DFT results

According to transition-state theory on optB88-vdW//r2SCAN+rVV10, the reaction F* + RuO4 → RuO4F* (bound by one of its O in the place of that F) on amorphous Si$_{3}$N$_{4}$ functionalized with fluorine at 4.3 atoms/nm² and NH at 4.3 groups/nm² (1.16 nm² cell, gas at 10 Pa) (remark: r2SCAN+rVV10 missed its lab check on sticking probabilities; a higher saddle may lie on the way; its edge-sharing tetrahedra may be unusually reactive; one patch of a glass that a learned potential made; the slab has a lower form; with estimated vibrations) has a log10 of the surface reaction rate constant relative to the adsorbed state, k in s⁻¹, T = 250 °C of -2.8.
At the r²SCAN level, diffusion of interstitial Ca in InGaZnO$_{4}$ in P2/m, No. 10 (with its cations ordered, path: the lowest for long-range travel along one line, charge +2) (remark: a rival form or path lies close; not checked against measurements) shows a lowest eigenvalue of the saddle-point elastic dipole tensor relative to the orientation-averaged ground state (positive for lattice expansion) of -1.6 eV, a middle eigenvalue of ΔP = P$_{saddle}$ − ⟨P$_{ground}$ state⟩, with ⟨ ⟩ the average over orientations (positive for lattice expansion) of 1.1 eV and a highest principal value of the activation elastic dipole tensor (saddle point minus orientation-averaged ground state, positive for expansion) of 1.3 eV.